DFT results

- Na2 O4 U1 in Cmmm, No. 65: r2SCAN electron effective mass m* 16.00 mₑ
- C6H12N6O10Zn in P-1, No. 2: r²SCAN+rVV10 electron effective mass m* 19.00 mₑ
- Mg1 Se1 in R3m, No. 160: r²SCAN+rVV10 electron effective mass m* 0.22 mₑ
- Ba2 Cs1 I1 O6 in R-3, No. 148: r2SCAN electron effective mass m* 0.63 mₑ
- B2 Ge1 O8 Tb2 in Pbcn, No. 60: r2SCAN electron effective mass m* 0.70 mₑ
- Br2 O1 S1 in Pca2_1, No. 29: r²SCAN+rVV10 electron effective mass m* 5.10 mₑ
- Ge1 Mg3 P4 Rb2 in C222, No. 21: r²SCAN+rVV10 electron effective mass m* 0.50 mₑ
- CsRbSn2As2 in P3m1: r²SCAN+rVV10 electron effective mass m* 0.14 mₑ
- GaAlSe3 in Cc: r²SCAN+rVV10 electron effective mass m* 0.32 mₑ
- Ce1 P6 Sr3 Th2 in C2/m, No. 12: r²SCAN+rVV10 electron effective mass m* 27.00 mₑ
- Bi4 Ge1 S7 in Cm, No. 8: HSE06+SOC electron effective mass m* 0.25 mₑ
- Sr17Ta10S42 in P1: r²SCAN+rVV10 electron effective mass m* 13.00 mₑ
- BiTa3(PO4)6 in R3: r2SCAN electron effective mass m* 6.50 mₑ
- K2 O4 Rb2 Ru1 in C2/m, No. 12: r2SCAN electron effective mass m* 33.00 mₑ
- O3 Sr1 V1 in P4/mbm, No. 127: r²SCAN+U electron effective mass m* 0.79 mₑ
- Na1 O12 P4 Sm1 in P2_1/c, No. 14: r2SCAN electron effective mass m* 0.61 mₑ